* thermally driven ALD of NiSi2 on (111)-oriented, Si-terminated NiSi2 with [Ni(acac)2] pulsed first, SiH4 second and H2 third, doses: 10 Pa for 2 s then 100 Pa for 10 s then 100 Pa for 10 s, with 5 s purges, acac: acetylacetonate: a mean-field microkinetic model on RPBE//rev-vdW-DF2 (worse than guessing on published processes) (remark: this model missed its lab check; the model has no sink for the precursor's carbon, so any that stays limits growth; saturation is unsure, as dense layers rebuild the surface; no growth of NiSi2; that may be false, as this functional puts deposition too far uphill) net Ni growth per cycle at 100 °C 0.00 atoms/nm², net Si growth per cycle at 100 °C 0.00 atoms/nm², net Ni growth per cycle at 200 °C 0.00 atoms/nm², net Si growth per cycle at 200 °C 0.00 atoms/nm², net Ni growth per cycle at 300 °C 0.00 atoms/nm², net Si growth per cycle at 300 °C 0.00 atoms/nm²
* thermal atomic layer deposition of NiSi from Ni(PF3)4 followed by SiH3CH3 on the mixed Ni/Si-terminated NiSi(111) surface, doses: 10 Pa for 2 s then 100 Pa for 10 s, with 5 s purges: a mean-field microkinetic model on RPBE//rev-vdW-DF2 (worse than guessing on published processes) (remark: this model missed its lab check; saturation is unsure, as dense layers rebuild the surface; no growth of NiSi, with solid C favoured; that may be false, as this functional puts deposition too far uphill; not yet steady) net Ni growth per cycle at 300 °C 0.013 atoms/nm², net Si growth per cycle at 300 °C 0.015 atoms/nm², net Ni growth per cycle at 400 °C 0.00 atoms/nm², net Si growth per cycle at 400 °C 0.052 atoms/nm²
* thermal ALD of Ni2Si on Ni-terminated δ-Ni2Si(100) (axes b < a < c) from Ni(EtCp)2, then SiH3CH3, doses: 10 Pa for 2 s then 100 Pa for 10 s, with 5 s purges: a mean-field microkinetic model on RPBE//rev-vdW-DF2 (worse than guessing on published processes) (remark: this model missed its lab check; growth from the precursor alone may be false; the model has no sink for the precursor's carbon, so any that stays limits growth; saturation is unsure, as dense layers rebuild the surface; no growth of Ni2Si, with solid C favoured; that may be false, as this functional puts deposition too far uphill) net Ni growth per cycle at 300 °C 0.00 atoms/nm², net Si growth per cycle at 300 °C 0.00 atoms/nm², net Ni growth per cycle at 400 °C 0.00 atoms/nm², net Si growth per cycle at 400 °C 0.00 atoms/nm²